Computed values

Within HSE, ThCd2(11-20) (space group P6/mmm, #191) (10.0 Å film) (remark: doubtful: it includes the strain energy of another functional's geometry) is found to have a surface energy of 0.97 J/m2.